At the DFT (PBEsol) level, β-MoSi2 (space group P6222) shows a lowest Γ-point phonon frequency excluding acoustic modes (imaginary reported as negative) of 192.8 1/cm.
According to DFT (PBEsol), a two-dimensional (2D) nanosheet of SnBi2Te4 has a lowest Γ-point phonon frequency excluding acoustic modes (imaginary reported as negative) of 27.58 1/cm.
According to DFT-LDA, MgCdF4 (space group Cmmm) ((010) in-plane biaxial strain of +1.5%) has a lowest Γ-point phonon frequency excluding acoustic modes (imaginary reported as negative) of 38.76 1/cm.
According to DFT (PBE), rhombohedral KNbO3 (uniaxial strain ε = -1.6% along [11-20]) has a lowest Γ-point phonon frequency excluding acoustic modes (imaginary reported as negative) of 170.7 1/cm.
According to DFT (PBEsol), Sr2InSbO6 (space group P4/mmm) has a lowest Γ-point phonon frequency excluding acoustic modes (imaginary reported as negative) of 29.16 1/cm.
According to DFT (PBE), SnSi5 (space group P3m1) has a lowest Γ-point phonon frequency excluding acoustic modes (imaginary reported as negative) of 67.76 1/cm.
At the DFT (PBEsol) level, NaInO2 (space group R-3m) shows a lowest Γ-point phonon frequency excluding acoustic modes (imaginary reported as negative) of -113.8 1/cm.
At the DFT (PBEsol) level, TaNbGa6 (space group P4/mmm) shows a lowest Γ-point phonon frequency excluding acoustic modes (imaginary reported as negative) of 84.65 1/cm.
According to CHGNet 0.3.0 (machine-learned potential), matlockite-type BaFI (space group P4/nmm) has a lowest Γ-point phonon frequency excluding acoustic modes (imaginary reported as negative) of 49.38 1/cm.
According to DFT (PBE), B2 NiAl (space group Pm-3m) (-1% uniaxial strain along [111]) has a lowest Γ-point phonon frequency excluding acoustic modes (imaginary reported as negative) of 292.6 1/cm.
At the DFT (PBEsol) level, InGaN2 (space group Pmc21) shows a lowest Γ-point phonon frequency excluding acoustic modes (imaginary reported as negative) of 87.91 1/cm.
According to PET-OMat-S (machine-learned potential), CuAlSiSe4 (space group I-4) (-1.5% biaxial strain in the (001) plane) has a lowest Γ-point phonon frequency excluding acoustic modes (imaginary reported as negative) of 73.14 1/cm.
At the DFT (PBE) level, Ge3Si (space group R-3m) ((0001) in-plane biaxial strain of +1%) shows a lowest Γ-point phonon frequency excluding acoustic modes (imaginary reported as negative) of 53.80 1/cm.
At the DFT (PBE) level, ScTaO4 (space group Cmmm) ((001) in-plane biaxial strain of -3.6%, no out-of-plane cell relaxation) shows a lowest Γ-point phonon frequency excluding acoustic modes (imaginary reported as negative) of -29.63 1/cm and an average ε∞ of 5.303.
At the DFT-LDA level, Cu2O3 (space group Pn-3m) shows a lowest Γ-point phonon frequency excluding acoustic modes (imaginary reported as negative) of -135.0 1/cm.
At the DFT-LDA level, BiAs (space group R3m) shows a lowest Γ-point phonon frequency excluding acoustic modes (imaginary reported as negative) of 89.17 1/cm.